Calculated properties

crystal  space group  functional  room-temperature resistivity [μΩ·cm]
CaRuGe  P4/nmm  PBEsol  54.0